DFT results

a film of SnS(100) on CaMg₂Bi₂(011̄1), fit 2 was studied in r2SCAN+rVV10 with HSE06 band edges, where its VBM of SnS relative to CaMg₂Bi₂ equals -0.0857 eV and its CBM of SnS relative to CaMg₂Bi₂ equals 0.573 eV.

Within r2SCAN+rVV10, the WSTe/InSe vdW heterojunction is found to have an interfacial binding energy (E_b) of 14.6 meV/Å^2, an interlayer separation of 3.71 Å and an interface dipole (ID) of -0.123 eV.

a Sr(0001)/BaSiN₂(010) junction was studied in r2SCAN+rVV10, where its minimum atom–atom distance between film and substrate equals 2.78 Å and its dipole-induced potential shift at the interface equals 2.94 eV.

a HgMgTe (Hg content 18.75%)/CdMgTe (Cd content 75%) heterostructure, strained to CdTe (110) was studied in HSE06 with spin–orbit coupling, where its CBM of Cd₀.₇₅Mg₀.₂₅Te relative to Hg₀.₁₈₇₅Mg₀.₈₁₂₅Te equals -0.0892 eV, its VBM of Hg₀.₁₈₇₅Mg₀.₈₁₂₅Te relative to Cd₀.₇₅Mg₀.₂₅Te equals -0.255 eV, its computed band gap of Hg₀.₁₈₇₅Mg₀.₈₁₂₅Te equals 1.98 eV and its computed band gap of Cd₀.₇₅Mg₀.₂₅Te equals 1.64 eV.